Computed values

Formula	Case	Theory	Remark	Energy cost of releasing the etch product from the surface into the gas phase [eV]
ZrO₂(1̄11) (monoclinic, fluorinated surface, 18.0 F/nm²)	reaction Zr(C2H5)* + 3 F* → Zr vacancy + ZrF3(C2H5)(g) at a top Zr atom (originally bonded to already come out onto the surface, 6.4 Å from its site, and has 6 F), in a rebuilt form of the surface, 1.33 nm² cell	ωB97M-V//r2SCAN+rVV10	not checked against measurements; includes a rearrangement of the surface; the surface has many rebuilt forms, and lower ones may exist; the surface is metastable, as it has a lower form	2.68
HfO₂(1̄11) (monoclinic, fluorinated surface, 18.3 F/nm²)	reaction Hf(py)* + 4 F* → Hf vacancy + HfF4(py)(g) (py = pyridine) at a top Hf atom (originally bonded to already come out onto the surface, 6.3 Å from its site, and has 6 F), in a rebuilt form of the surface, 1.31 nm² cell	RPBE//r2SCAN+rVV10	not checked against measurements; the surface has many rebuilt forms, and lower ones may exist; the surface is metastable, as it has a lower form	0.15
α-AlF3(11-20)	reaction AlCl* + 2 F* → Al vacancy + AlF2Cl(g) at a top Al atom (originally bonded to 5 F), 1.39 nm² cell	RPBE//r2SCAN+rVV10	not checked against measurements	2.06
β-ZrF₄(100) surface	reaction Zr(C2H5)2* + 2 F* → Zr vacancy + ZrF2(C2H5)2(g) at a top Zr atom (originally bonded to 6 F), 1.54 nm² cell	RPBE//r2SCAN+rVV10	not checked against measurements	-0.16